Calculated properties

GGA-PBE predicts that cubic lithium hydride (Fm3̄m, no. 225) has a ⟨ε_∞⟩ of 4.388. Experiment gives it an electronic permittivity of 3.6 (table mostly at 300 K).
PET-OMat-S (machine-learned potential) predicts that rhombohedral CuGaAl (R3̄m, no. 166) has a formation enthalpy of -0.14 eV per atom.